[r2SCAN+rVV10] C₁₄H₇NaO₈ (#2): electron effective mass = 4.50 electron masses
[r2SCAN] Pd₅Cu₅Au₂ (#12): permittivity at 633 nm (ε1) = -8.8, permittivity at 633 nm (ε2) = 17